First-principles data

Crystal & Symmetry & Case & Functional & Ionisation energy [eV] \\
\hline
distrontium diborate (Sr₂B₂O₅) & P2₁/c, #14 & (001) surface, outermost layer O, subsurface O and B, from the bulk band edges & r2SCAN & 5.94 \\